PBE run on In3Ge2 [No. 12] finished: mean distance from the Ge site to its 12 nearest neighbours = 3.241 Å